compound; system; method; remark; result
ferroelectric orthorhombic hafnium oxide; magnesium interstitial (Mg_i), in the growth that favours it most, with chemical potentials relative to the elements of -0.31 eV for Mg; r²SCAN with HSE06 band edges; "a lower state may be missing; not checked against measurements"; "formation energy (charge +2, Fermi level at VBM) -4.73 eV; formation energy (charge 0, Fermi level at VBM) 5.09 eV; defect formation enthalpy with the Fermi energy at midgap 1.36 eV"
Mg/Ta co-substituted AlN in the layered hexagonal phase, kept flat, with cation-site fractions of 16.7% and 8.33%, respectively; clamped to the wurtzite phase's (0001) plane at +3% biaxial strain, one quasi-random Al36Mg8Ta4N48 cell; r²SCAN+rVV10; not checked against measurements; ΔE relative to the wurtzite film 120.7 meV per formula unit